r2SCAN gives Mn3NbPd12 (#123) a plasma frequency of 3.59 eV, a rms Fermi velocity of 3.69 ×10⁵ m/s, a resistivity times mean free path of 17.4 ×10⁻¹⁶ Ω m², a lowest plasma frequency of 2.80 eV, a highest plasma frequency of 3.92 eV and a resistivity times mean free path along best axis of 14.6 ×10⁻¹⁶ Ω m².
r2SCAN predicts that Ag2AlZn3 (#15) has a plasma frequency of 7.12 eV, a rms Fermi velocity of 11.0 ×10⁵ m/s, a resistivity times mean free path of 11.3 ×10⁻¹⁶ Ω m², a lowest plasma frequency of 6.66 eV, a highest plasma frequency of 7.80 eV and a resistivity times mean free path along best axis of 9.41 ×10⁻¹⁶ Ω m².
r2SCAN predicts that AgAlV (#129) has a plasma frequency of 4.60 eV, a rms Fermi velocity of 5.46 ×10⁵ m/s, a resistivity times mean free path of 14.1 ×10⁻¹⁶ Ω m², a lowest plasma frequency of 1.72 eV, a highest plasma frequency of 5.50 eV and a resistivity times mean free path along best axis of 9.92 ×10⁻¹⁶ Ω m².
r2SCAN gives AuCuPt2 (#166) a plasma frequency of 6.96 eV, a rms Fermi velocity of 8.04 ×10⁵ m/s, a resistivity times mean free path of 8.31 ×10⁻¹⁶ Ω m², a lowest plasma frequency of 5.60 eV, a highest plasma frequency of 7.55 eV and a resistivity times mean free path along best axis of 7.01 ×10⁻¹⁶ Ω m².
r2SCAN gives Au2HfPd6 (#136) a plasma frequency of 4.64 eV, a rms Fermi velocity of 6.08 ×10⁵ m/s, a resistivity times mean free path of 14.9 ×10⁻¹⁶ Ω m², a lowest plasma frequency of 3.68 eV, a highest plasma frequency of 5.06 eV and a resistivity times mean free path along best axis of 13.1 ×10⁻¹⁶ Ω m².
r2SCAN predicts that B2Fe13La3 (#191) has a plasma frequency of 2.81 eV, a rms Fermi velocity of 2.77 ×10⁵ m/s, a resistivity times mean free path of 21.7 ×10⁻¹⁶ Ω m², a lowest plasma frequency of 2.52 eV, a highest plasma frequency of 3.32 eV and a resistivity times mean free path along best axis of 20.7 ×10⁻¹⁶ Ω m².
r2SCAN predicts that Ge6Ir7Y4 (#229) has a plasma frequency of 2.51 eV, a rms Fermi velocity of 3.71 ×10⁵ m/s and a resistivity times mean free path of 31.2 ×10⁻¹⁶ Ω m².
r2SCAN+rVV10 gives Bi10Te3 (#166) a plasma frequency of 1.19 eV, a rms Fermi velocity of 5.64 ×10⁵ m/s, a resistivity times mean free path of 208 ×10⁻¹⁶ Ω m², a lowest plasma frequency of 0.77 eV, a highest plasma frequency of 1.36 eV and a resistivity times mean free path along best axis of 164 ×10⁻¹⁶ Ω m².